## Fe3Co4Ge in P4/mmm
AM05 results
remark: doubtful: it includes the strain energy of another functional's geometry
formation energy per atom: -0.1 eV atom⁻¹

## CdCuZn2Se4 in I-42m
DFT (PBEsol) results
cell volume per atom: 23 A^3/atom